Simulation summary

Calculations on vacant O site near the junction of Al2O3 with the (001) surface of Si (6.7 Å into the amorphous Al2O3 from interface 1, the upper (001) face of Si against Al2O3, at a site bonded to 3 Al) with DFT-HSE06 (remark: one site in one model; shallow levels aren't counted; includes a wider rearrangement of the stack; a lower structure may be missing) yield a stable charge with the Fermi level at the VBM of Si of 2 e and a stable charge with the Fermi level at the CBM of Si of 0.00 e.
With DFT-HSE06, we obtain for a Si dangling bond back-bonded to three Si atoms near the interface of a Si(001)/SiO2/Al-doped HfO2 stack (0.7 Å into the Si from interface 4, the lower (001) face of Si against SiO2) (remark: one site in one model; shallow levels aren't counted) a stable charge with the Fermi level at the VBM of Si of 1 e and a stable charge with the Fermi level at the CBM of Si of -1 e.
With DFT-r2SCAN, we obtain for vacant N site near the junction of Si4O5N2 with the (001) surface of Si (4.1 Å into the amorphous Si4O5N2 from interface 1, at a site bonded to 3 Si) (remark: one site in one model; shallow levels aren't counted; the defect moves or rebonds away from this site; includes a wider rearrangement of the stack) a stable charge with the Fermi level at the VBM of Si of 1 e and a stable charge with the Fermi level at the CBM of Si of -1 e.
Calculations on a Si dangling bond (backed by three Si, a model of the Pb1 centre) with added S near the interface of SiO2 on Si(001) (0.7 Å into the Si from interface 2) with HISS (remark: one site in one model; shallow levels aren't counted; a lower structure may be missing; the passivant also bonds to other atoms) yield a stable charge with the Fermi level at the VBM of Si of 1 e and a stable charge with the Fermi level at the CBM of Si of -1 e.
With TASK, we obtain for an N vacancy near the interface of Si3N4 on Si(001) (3.2 Å into the amorphous Si3N4 from interface 1, at a site bonded to 3 Si) (remark: one site in one model; shallow levels aren't counted; the defect moves or rebonds away from this site) a stable charge with the Fermi level at the VBM of Si of 1 e and a stable charge with the Fermi level at the CBM of Si of -1 e.
Calculations on trivalent Si center back-bonded to two Si atoms and one O atom near the interface of Si(001)/SiO2/ZrO2 (0.6 Å into the Si from interface 1, the upper (001) face of Si against SiO2) with DFT-r2SCAN (remark: one site in one model; shallow levels aren't counted) yield a stable charge with the Fermi level at the VBM of Si of 1 e and a stable charge with the Fermi level at the CBM of Si of 0.00 e.
With DFT-r2SCAN, we obtain for a •Si≡Si_3 centre near the interface of Si(001)/SiO2/Al2O3 (0.5 Å into the Si from interface 1, the upper (001) face of Si against SiO2) (remark: one site in one model; shallow levels aren't counted) a stable charge with the Fermi level at the VBM of Si of 0.00 e and a stable charge with the Fermi level at the CBM of Si of -1 e.
Calculations on H interstitial near the Si(001) interface with HfO2 (0.9 Å into the Si from interface 1, the upper (001) face of Si against HfO2, bonded to 1 O at charge +1, bonded to 1 Si at charge -1) with DFT-r2SCAN (remark: one site in one model; shallow levels aren't counted; its depth differs with its charge) yield a stable charge with the Fermi level at the VBM of Si of 1 e and a stable charge with the Fermi level at the CBM of Si of -1 e.
With DFT-HSE06, we obtain for interstitial H near the interfaces of the Si(001)/SiO2/Hf0.5Zr0.5O2 stack (6.5 Å into the Si from interface 1, the upper (001) face of Si against SiO2, bonded to 2 Si at charge +1, bonded to 1 Si at charge -1) (remark: one site in one model; shallow levels aren't counted; its depth differs with its charge) a stable charge with the Fermi level at the VBM of Si of 1 e and a stable charge with the Fermi level at the CBM of Si of -1 e.